Formula; Case; Method; Remark; E(+2/0) − E_V, with E_V of InP [eV]
O monovacancy near the interface of Al₂O₃-capped, In-terminated InP(001); 0.1 Å into the amorphous Al2O3 from interface 1, the upper cation-terminated (001) face of InP against Al2O3; HISS; "one site in one model; includes a wider rearrangement of the stack; a lower structure may be missing; the same calculation in HSE06 missed its lab check"; 0.58